Simulation summary

With ωB97M-V//r2SCAN+rVV10, we obtain for the reaction Zn* + 2 F* + HNMe2(g) → Zn vacancy + ZnF(NMe2)(g) + HF(g) at a top Zn atom (originally bonded to 5 F) on (110) surface of ZnF2 (1.65 nm² cell) (remark: r2SCAN+rVV10 missed its lab check on which materials etch) an overall reaction energy per atom removed of 4.44 eV.
With r2SCAN+rVV10, we obtain for a C atom (bonded to O and 2 C, and to Ni of the surface; one of 2 alike) of intact adsorbed hexafluoroacetylacetone (enol) on bare NiAl(110) (coverage 1.08 per nm²) a d(C–O) of 1.48 Å, a length of the shortest carbon–carbon bond of 1.48 Å, a C-C bond length (max) of 1.52 Å, an adsorbate–surface C–Ni bond length of 2.01 Å and a z coordinate relative to the highest non-hydrogen atom of the slab without adsorbate of 1.8 Å.
Calculations on the reaction HfCl4 → HfCl3* + Cl* (dissociative adsorption) on bare GaAs(110) surface (1.35 nm² cell) with r2SCAN+rVV10 yield a zero-point vibrational contribution to the activation energy out of the adsorbed precursor state of 0.00 eV, a ZPE contribution to the saddle-point energy relative to the separated reactants of 0.01 eV, a change in the pre-reaction adsorption energy on including ZPE of 0.01 eV and a zero-point correction to ΔE_rxn, from the separated reactants to the product of 0.02 eV.
Calculations on the reaction [C4H12NSi]* + Mo(cht)(CO)3 → [C4H12NSi]Mo(cht)(CO)2* + CO (Mo(cht)(CO)3 = tricarbonyl(cycloheptatriene)molybdenum) at a full inhibitor layer of bis(dimethylamino)dimethylsilane (bound by SiMe2(NMe2)2 + H* → SiC4H12N* + C2H7N; 2.1 per nm²), less one molecule per cell, on amorphous SiO2 with 4.1 OH/nm² (1.45 nm² cell) with rev-vdW-DF2//r2SCAN+rVV10 (remark: not checked against measurements; a lower path may exist; from a constrained structure, not a true saddle; one patch of a glass that a learned potential made; the constraint may raise the top; the reference layer relaxed to a lower form; the slab has a lower form) yield a transition-state level, with the zero of energy at the separated reactants of 1.32 eV and a ΔE‡ (from the adsorbed state) of 2.05 eV.